compound	symmetry	system	method	remark	specific surface energy [J m⁻²]
LaYAgCu(110) surface	F-43m	10.2 Å thick film	r²SCAN	-	0.9
Ir3Co4Pt	P4mm	(110) surface, 9.3 Å film	r²SCAN	-	2.6
Ti2Te3(100) surface	C2/m	12.0 Å thick film	LDA	doubtful: it includes the strain energy of another functional's geometry	0.3
MgZr3Co2(110) surface	P4/mmm	4.3 Å thick film	PET-OMat-S (machine-learned potential)	-	1.1
SrCuGe	P63/mmc	(11-20) surface, 8.3 Å film	r²SCAN	-	1.0
SrZrPd2(110) surface	P4/mmm	7.2 Å thick film	r²SCAN+SOC	doubtful: it includes the strain energy of another functional's geometry	0.9
InAu2Sb	P4/mmm	(110) surface, 8.4 Å film	PET-MAD-S 1.6 (machine-learned potential)	-	0.4
Mg6Pt2Ag(10-10) surface	P-3m1	11.9 Å thick film	r²SCAN+SOC	doubtful: it includes the strain energy of another functional's geometry	1.2
Y4Ga2O(100) surface	I4/mmm	6.7 Å thick film	LDA	doubtful: it includes the strain energy of another functional's geometry	1.2
Cs2In2As2O(010) surface	C2/m	10.8 Å thick film	r²SCAN	-	0.5
Ba3Sr3Ca(0001) surface	P63/m	10.3 Å thick film	r²SCAN+SOC	doubtful: it includes the strain energy of another functional's geometry	0.4
TaMo6(11-20) surface	R-3	5.9 Å thick film	WC	doubtful: it includes the strain energy of another functional's geometry	3.5
CsOsNO3(010) surface	Pnma	7.3 Å thick film	HISS+SOC	doubtful: it includes the strain energy of another functional's geometry	0.1
HfMoO4(100) surface	Cmmm	13.4 Å thick film	r²SCAN	-	1.2
CaNiIn2(001) surface	Cmcm	15.0 Å thick film	GGA-PBEsol	-	1.2
B5PAs3Sb(11-20) surface	R3m	3.4 Å thick film	PET-OMat-S (machine-learned potential)	-	1.0